We ran hybrid DFT (HSE06) on AgAuCa (space group Imm2) and found that its lowest optical phonon at the zone centre (negative if imaginary) is 49.23 cm⁻¹.
We ran DFT (PBEsol) on Ag3La2Pt4Zn (space group C222) ((100) in-plane biaxial strain of +2%) and found that its lowest optical phonon at the zone centre (negative if imaginary) is 36.42 cm⁻¹.
When InY2Zn (space group Fm-3m) ((110) in-plane biaxial strain of +1%) is calculated with CHGNet 0.3.0 (machine-learned potential), the lowest optical phonon at the zone centre (negative if imaginary) is 47.86 cm⁻¹.
When Ir2Ni (space group P-3m1) (-1% uniaxial strain along [11-20]) is calculated with DFT (r2SCAN), the lowest optical phonon at the zone centre (negative if imaginary) is 95.07 cm⁻¹.
When GeI4Li2 (space group C2/m) is calculated with DFT (PBEsol), the lowest optical phonon at the zone centre (negative if imaginary) is 37.75 cm⁻¹, the mean electronic relative permittivity is 6.353 and the long-wavelength refractive index (mean over directions) is 2.520.
We ran hybrid DFT (HSE06) on AlSi2SrZn2 (space group P-3m1) and found that its lowest optical phonon at the zone centre (negative if imaginary) is 91.28 cm⁻¹.
Measurements on unstrained AlP (zincblende, F-43m) find a thermal conductivity of 90 W/(m K) (298 K). We ran DFT (r2SCAN) on zinc blende aluminum monophosphide (space group F-43m) (under uniaxial strain of +1% in the [110] direction) and found that its lowest optical phonon at the zone centre (negative if imaginary) is 436.1 cm⁻¹, its mean lattice thermal conductivity at 300 K is 107.8 W/(m K) and its mean lattice thermal conductivity at 300 K with a single isotope of each element is 107.8 W/(m K).
We ran HSE06+D3(BJ) on NbSn3S8 (space group P-3m1) (at 2 GPa) and found that its lowest optical phonon at the zone centre (negative if imaginary) is -62.26 cm⁻¹.
When calcium zirconium hexafluoride (space group C2/m) (in the CaTiF6 lattice) is calculated with DFT (r2SCAN), the lowest optical phonon at the zone centre (negative if imaginary) is -54.36 cm⁻¹, the mean electronic relative permittivity is 1.992 and the long-wavelength refractive index (mean over directions) is 1.411.
When Pt3Al (space group Pm-3m) (-2.25% uniaxial strain along [111]) is calculated with DFT (PBEsol), the lowest optical phonon at the zone centre (negative if imaginary) is 98.60 cm⁻¹.
We ran r2SCAN+D3(BJ) on TeBr3 (space group Cm) and found that its lowest optical phonon at the zone centre (negative if imaginary) is 31.04 cm⁻¹.
We ran PET-OMAD-S (machine-learned potential) on Al3NbPt2 (space group P4/mmm) and found that its lowest optical phonon at the zone centre (negative if imaginary) is 57.00 cm⁻¹.